Computed values

U2CeLi3S6 in C2/m, No. 12 by r2SCAN meta-GGA → magnitude of the Ce spin magnetic moment with spin-orbit coupling 1.07 μ_B, magnitude of the U spin magnetic moment with spin-orbit coupling 2.32 μ_B, net μ_spin (SOC) 6.77 μB per formula unit